{"compound": "ordered Sr0.5Ca0.5FeAs1.5P0.5", "space_group": "Pm, monoclinic", "method": "DFT-PBEsol", "total magnetic moment per atom [μB/atom]": 0.00}
{"compound": "Cs3FeI4BrF", "space_group": "Pc", "method": "r2SCAN+U", "total magnetic moment per atom [μB/atom]": 0.00}